Crystal & Symmetry & Case & Functional & Remark & Result \\
\hline
(112) B2CNi2Zr surface & I4/mmm & spin polarisation off & r2SCAN meta-GGA & - & surface energy γ 1.83 J m⁻² \\
LuMo5ReSe2S6 & P1 & - & r2SCAN meta-GGA & - & volume 19.1 Å³/atom \\
manganese silicon nitride (MnSiN2) & P41212 & - & r2SCAN meta-GGA & without scattering by spins & r2SCAN phonon thermal conductivity in the a direction at 300 K from Boltzmann transport theory 16.33 W m-1 K-1; κ_L along b at 300 K (r2SCAN, phonon BTE) 16.33 W m-1 K-1; lattice thermal conductivity along the c axis at 300 K (BTE, r2SCAN) 20.24 W m-1 K-1; directionally averaged lattice thermal conductivity κ_l at 300 K for a monoisotopic composition (Peierls–Boltzmann equation, r2SCAN) 17.66 W m-1 K-1; maximum directional lattice thermal conductivity at 300 K from the Boltzmann transport equation with r2SCAN 20.24 W m-1 K-1 \\
Ag4Mn3O8 & P41212 & temperature: 300 & r2SCAN+U & without scattering by spins & lattice thermal conductivity along the most conductive direction at 300 K (BTE, r2SCAN+U) 0.90 W m-1 K-1; average lattice thermal conductivity of the isotopically pure crystal at 300 K (BTE, r2SCAN+U) 0.89 W m-1 K-1; BTE-calculated LTC along the a axis at 300 K using r2SCAN+U 0.90 W m-1 K-1; r2SCAN+U phonon thermal conductivity in the b direction at 300 K from the Boltzmann transport equation 0.90 W m-1 K-1; c-axis lattice thermal conductivity at 300 K from the Boltzmann transport equation with r2SCAN+U 0.84 W m-1 K-1 \\